Co (P6_3/mmc), stretched along [2-1-10] with all other stress components relaxed to a constant 8 GPa hydrostatic pressure, stress and strain in excess of their hydrostatic values by DFT (PBEsol) → d_min(Co–Co) at peak stress (neighbor pairs of the unstrained lattice) 2.4 Å, longest Co–Co bond length at peak stress (bonds as defined in the unstrained crystal) 2.64 Å
Σ11 (113) twin boundary in B20 CoSi by DFT (r2SCAN) → closest Co-Co approach 2.59 Å, shortest cobalt-silicon distance 2.15 Å, closest Si-Si approach 2.35 Å